First-principles data

Within r2SCAN on r2SCAN+rVV10 geometries, a surface Ru atom (bonded to 9 Ru, and to F of the adsorbate; 1.2 Å below the adsorbate-free surface's top heavy atom; one of 3 alike) beside reacted ClF3 (split into Cl (on Ru) and 3 × F (on Ru)) on (0001) face of ruthenium with 25% of its hcp hollows filled by oxygen in a 2×2 superstructure (at a coverage of 0.99/nm²) (remark: other products may be lower) is found to have a ground-state partial charge on Ru from Bader analysis of 0.34 e and a Bader charge of Ru with the core hole (hole charge included) of 0.01 e.